Computed values

crystal	system	functional	remark	result
clean (2 × 1) Si(001) surface	band of the bend of SiH bonded to three Si (2 modes per cell) at the reacting site after the step Ge2H6(g) → Ge2H5* + H* (at neighbouring atoms of two dimers in one row (bare Si and bare Si)), 2.4 nm² cell	rev-vdW-DF2	not checked against measurements; the product may have lower forms	integrated IR absorption intensity per cell, polarised along the surface normal 0.1 km/mol
thermal ALD of Ir on Ir(111) from Ir(Me-amd)(CO)2, then O2, then H2	doses: 10 Pa for 2 s then 100 Pa for 10 s then 100 Pa for 10 s, with 5 s purges, Me-amd: N,N'-dimethylacetamidinate	a mean-field microkinetic model on optB88-vdW//rev-vdW-DF2 (worse than guessing on published processes)	this model missed its lab check; the model has no sink for the precursor's carbon, so any that stays limits growth; the window has gaps	onset temperature of the ALD window in a scan from 50 to 400 °C 100 °C
gas-phase reaction AlH2Br → AlH + HBr	-	transition-state theory on ωB97M(2)//PBE0-D3(BJ)	not checked against measurements	log10[k∞(200 °C)/s⁻¹] -18.4; log10[k∞(300 °C)/s⁻¹] -12.7; log10[k∞(400 °C)/s⁻¹] -8.7
the reaction OH* → H* + O* on Si-terminated C54-TiSi2(111)	-	rev-vdW-DF2	-	O-H bond length in the transition state (breaking bond) 1.31 Å; magnitude of the TS imaginary frequency with the slab atoms held fixed 1404 cm⁻¹; q_Bader(ads) at the TS -1.25 e; ZPE(TS) − ZPE(reactant state) -0.16 eV
formation of cyclo[C(CH2CH3)CH2CH2CH2CH2]* and H* from cyclo[CH(CH2CH3)CH2CH2CH2CH2]* on the CoAl(110) facet with Al/Co termination	-	rev-vdW-DF2	this method missed its lab check	activation energy (Ea) relative to the adsorbed reactant state 0.95 eV; energy of the activated complex relative to the reactant in the gas phase 0.23 eV
a-InGaZnO (In:Ga:Zn = 1:4:1)	O atom (neighbours Ga at 1.86 Å (which has 4 O), Ga at 1.92 Å (3 O), Ga at 1.92 Å (4 O); 2.67 Å from the defect) at an O vacancy (charge +1; the missing O was bonded to 1 In and 2 Ga; nearest metals In at 1.4 Å, Ga at 1.8 Å, Ga at 3.2 Å, Ga at 3.3 Å and Ga at 3.4 Å)	r2SCAN meta-GGA	not checked against measurements; a learned potential made the glass; this form is never the stable one in HSE06	¹⁷O isotropic hfcc -48.8 MHz; ¹⁷O hyperfine principal value (smallest in magnitude) -37.4 MHz; ¹⁷O hyperfine coupling Ayy (intermediate-magnitude principal value) -37.7 MHz; ¹⁷O hyperfine tensor eigenvalue of greatest magnitude -71.4 MHz
clean Cu(111)	reaction Hf(NMe2)4 → C8H23HfN4* + H* (by C-H scission; Hf(NMe2)4 = tetrakis(dimethylamido)hafnium) at a full inhibitor layer of thiophene (bound by thiophene → C4H3S* + ½ H2; 4.7 per nm²), 1.48 nm² cell	r2SCAN+rVV10	an unconfirmed saddle; the inhibitors move aside, over an unknown barrier	q_Bader of the reacting Cu atom at the transition state 0.08 e; q_Bader of the reacting C atom at the transition state 0.57 e; q_Bader of the reacting H atom at the transition state -0.20 e
gas-phase electron-impact dissociative ionization Cu(N2) + e⁻ → N2⁺ + Cu + 2e⁻	-	CCSD(T)//ωB97X-D3(BJ)	not checked against measurements	thermodynamic threshold (T = 0 K) 15.56 eV
gaseous InF3(NHMe2)	name: (dimethylamine)trifluoroindium	ωB97M-V//ωB97X-D3(BJ)	-	proportion of In 5s character in the extra electron's orbital in the optimised anion structure 48 %; proportion of In 5p character in the extra electron's orbital in the optimised anion structure 23 %; proportion of F 2p character in the extra electron's orbital in the optimised anion structure 21 %; weight of the relaxed anion's excess-electron orbital outside the span of the occupied free-atom shells 6 %; √⟨r²⟩ of the excess-electron orbital at the anion's equilibrium structure 1.9 Å
β-Si3N4(0001) slab carrying 6.0 OH and 6.0 NH surface groups per nm²	reaction O-H* + Ru(tmm)(CO)3 → O-Ru(CO)3(tmm·H)* (Ru(tmm)(CO)3 = tricarbonyl(trimethylenemethane)ruthenium) at a full inhibitor layer of bis(dimethylamino)dimethylsilane (bound by SiMe2(NMe2)2 + H* → SiC4H12N* + C2H7N; 2.0 per nm²), less one molecule per cell,, 1.50 nm² cell	HSE06-D3(BJ)//r2SCAN+rVV10	not checked against measurements; the slab has a lower form	TS energy relative to separated reactants 0.70 eV; transition-state energy relative to the adsorbed state 1.50 eV; ΔETS = ETS(with inhibitor) − ETS(without inhibitor), best site on each surface -0.12 eV; energy of the adsorbed products relative to the separated reactants -0.44 eV
the reaction Mo(C2H5)F2* → Mo(C2H5)F* + F* on Mo(110)	-	r2SCAN+rVV10//rev-vdW-DF2	this method puts whole depositions too far uphill	reaction energy at infinite separation of the adsorbed species -0.49 eV
isolated neutral P–La atom pair	lowest electronic state found, spin-unrestricted	scalar-relativistic r2SCAN	-	expectation value of S² at a separation of 2 Å 0.00; expectation value of S² at a separation of 2.2 Å 0.00